HfRhNiCu (Pmmm, No. 47), biaxially strained by -1.6% in the (001) plane / WC / density of states within about 0.2 eV of the Fermi level: 0.260 states/eV per atom / mean Fermi velocity: 3.048 10⁵ m/s / energy relative to the unstrained cell: 7.508 meV/atom / mean in-plane stress, positive in tension: -5.859 GPa
Cs₂RbKCl₂F₂ (P2/m, No. 10) / r²SCAN+D3(BJ) / highest zone-centre vibration of the computed cell: 214.0 cm⁻¹
CsAlTe₂ (I4/mcm, No. 140) / GW (G0W0 from r²SCAN) / computed band gap: 3.34 eV
BaZnGa (P6̄m2, No. 187) / HSE / bulk modulus: 32 GPa
NiAs-type PtSn (P6₃/mmc, No. 194), biaxially strained by +0.75% in the (0001) plane / GGA-PBEsol (remark: without LO-TO splitting) / highest zone-center phonon frequency: 192 cm-1
FrTl₂NbSe₄ (I4̄2m, No. 121) / PET-MAD-S 1.6 (machine-learned potential) / volume: 35.5 Å³/atom
Ag₃Au₅ (Amm2, No. 38) / r²SCAN / mean distance from Ag to its 12 nearest neighbours: 2.911 Å
TaNi2Al (Fm-3m) / GGA-PBEsol / density of states within about 0.2 eV of the Fermi level: 0.580 states/eV per atom / mean Fermi velocity: 3.644 10⁵ m/s
NbRh2 (P63/mmc) / r²SCAN / phonon-limited resistivity at 300 K: 73.5 μΩ cm
MgHf₂C (P6₃/mmc, No. 194) / WC / density of states within about 0.2 eV of the Fermi level: 0.658 states/eV per atom
Ca₆Te₂Se₃ (C2/m, No. 12) / DFT-LDA / elastic Debye temperature: 291.6 K
Ca₂LaTaO₆ (R3̄, No. 148), biaxially strained by +1.6% in the (0001) plane / r²SCAN / lattice constant a: 6.021 Å / lattice constant c: 14.10 Å / density: 5.582 g/cm³ / mean distance to the nearest neighbour: 2.122 Å / shortest distance from Ca to its first shell of neighbours: 2.362 Å / longest distance from Ca to its first shell of neighbours: 2.513 Å